Compound	Space group	System	Theory	Shear modulus [GPa]	E-modulus [GPa]
AuLaGe	#186	-	r²SCAN	43	111
silver tantalate (AgTaO3)	#167	-	r²SCAN	74	196
Ru7Ho3B2	#166	-	GGA-PBE	49	136
monoclinic titanium(II) oxide	-	-	GGA-PBE	107	271
Pd2ZrSc	#225	-	r²SCAN	29	81
In2BiKO6	#12	-	r²SCAN	25	63
TiRh3H	Pm-3m	-	r²SCAN	143	361
GaAuZr	#187	-	GGA-PBE	61	157
lutetium oxide iodide (LuOI)	#59	-	r2SCAN+rVV10	20	49
Be2NbScSi2	#187	treated as non-magnetic	r²SCAN	110	260
Au4K3Te4	#187	treated as non-magnetic	r2SCAN+rVV10	12.3	32.6
Ti2CeNaO6	#26	-	GGA-PBE	79.9	204
MgBe4BN2	R-3m	-	GGA-PBE	116	282
HgB2O3F	R-3	-	r2SCAN+rVV10	24.5	64.3
Cr2MnTl2O6	#62	-	r2SCAN+rVV10	28	77
PbFCl-type HoSF	-	-	GGA-PBE	56	144